Computed values

Compound; Symmetry; Case; observed; Functional; Remark; Result
C4H6N4O3Se2; P-1; -0.8% biaxial strain parallel to (100); -; HSE06+D3(BJ); -; computed lowest direct bandgap 4.244 eV
ZnTiF6; Fm-3m; at 16 GPa; -; evGW0@r2SCAN; -; computed lowest direct bandgap 10.08 eV
Ba4BrPTe2; I4/mmm; -; -; HSE06; -; "computed lowest direct bandgap 1.654 eV; VRH shear modulus G 16.55 GPa; E_VRH 41.70 GPa; C11 70.42 GPa; C12 11.11 GPa; C13 12.86 GPa"
Cd2S2SeZn; P3m1; under an applied pressure of 4.5 GPa; -; HSE06@PBE; -; computed lowest direct bandgap 1.667 eV
CdF3Na; R3c; in the NaHgF3 lattice; -; BLYP+U; -; computed lowest direct bandgap 3.337 eV
Cd2MgO5Sn2; Cm; -; -; HSE06; -; "computed lowest direct bandgap 2.240 eV; orientationally averaged effective hole mass (harmonic average) 1.151 m_0"
Ag2CdS2SeSnTe; Cm; uniaxially strained by +2.4% along [010]; -; HSE06; -; "computed lowest direct bandgap 0.817 eV; strain energy per atom 2.132 meV atom⁻¹; uniaxial stress (+ tensile, − compressive) 1.056 GPa"
I4Si; I-43m; -; -; r2SCAN+D3(BJ); -; computed lowest direct bandgap 2.459 eV
CsMg2NaP2; P4mm; -; -; B3PW91; -; computed lowest direct bandgap 2.363 eV
cubic O3SrTi; -; +2.4% biaxial strain parallel to (111); unstrained O3SrTi (cubic perovskite, Pm-3m): smallest direct gap = 3.75 eV; GW (G₀W₀@r2SCAN); -; computed lowest direct bandgap 3.518 eV
AlF6K3; I4/m; -; -; TASK; -; computed lowest direct bandgap 10.99 eV
BaPtP6; C2/m; -; -; LDA; doubtful: the gap is so narrow that the bands may be crossed or inverted; computed lowest direct bandgap 0.643 eV